Compound; Case; Functional; Remark; Nuclear quadrupole coupling constant C_Q of ¹⁷O [MHz]; Electric field gradient asymmetry parameter
non-crystalline Ga-Zn oxide of metal composition Ga:Zn = 2:1; "O atom (bonded to 2 Ga and 1 Zn; 3.53 Å from the defect) at an O vacancy holding two H (charge +2; as one H on metal and a hydroxyl; the missing O was bonded to 3 Ga; nearest metals Ga at 1.6 Å, Ga at 2.0 Å, Ga at 2.7 Å, Ga at 3.4 Å and Ga at 3.4 Å)"; DFT (r2SCAN); "such values missed their lab check; a learned potential made the glass; includes a lasting rearrangement of the glass"; 4.55; 0.70